Compound & System & Functional & Quadrupole coupling constant of ⁶⁷Zn [MHz] & Spin density integrated over the atom's Voronoi cell [electrons] \\
\hline
B4 zinc oxide & sulfur-silver pair (S$_\text{O}$–Ag$_\text{Zn}$), charge 0, spin 1/2, about C3v symmetry, nucleus: Zn with 4 O at 1.95 to 2.01 Å, 2.95 Å from the atom with the most spin, mean of 3 alike & PBEsol on HSE06 geometries & -6.03 & 0.004 \\